DFT results

## structurally rearranged amorphous Si3N4 surface bearing NH2 and NH groups, one impact of a neutral 25 eV Ne atom, perpendicular impact on a slab at 0 K, lateral offsets of 1.12 Å from N lying 4.2 Å below the uppermost host atom and 0.41 Å from Si lying 5.2 Å below it, depth negative above that atom
r2SCAN molecular dynamics results
remark: one trajectory, not a mean; a learned potential made the glass
projectile kinetic energy at 0.8 fs: 24.99 eV
projectile kinetic energy at 5 fs: 24.96 eV
projectile kinetic energy at 9.3 fs: 24.91 eV
projectile kinetic energy at 13.5 fs: 24.81 eV
projectile kinetic energy at 17.7 fs: 24.65 eV
projectile kinetic energy at 21.9 fs: 23.88 eV